When an O vacancy holding one H (charge 0; as H on metal; the missing O was bonded to 2 In, 1 Ga and 1 Zn; nearest metals Zn at 1.9 Å, Ga at 1.9 Å, In at 2.0 Å, In at 2.4 Å and Zn at 3.2 Å) in amorphous InGaZnO4 (cooled at 3 K/ps) is calculated with HSE06 on r2SCAN geometries (remark: not checked against measurements; a learned potential made the glass; it may ionize in a larger cell; this form is never the stable one in HSE06), the In, Ga and H hyperfine-induced ESR width (SD of the full spectrum about its centre) is 175.8 mT, the root-mean-square width of the entire electron spin resonance spectrum arising from indium, gallium and hydrogen hyperfine interactions (neglecting the nucleus that broadens it most) is 51.9 mT and the participation ratio P of the spin distribution (~170-atom cell, whole cell = 1) is 0.048.